formula	symmetry	method	volume [Å^3/atom]
Ga2PtCoO6	P-1	r²SCAN+U	11.1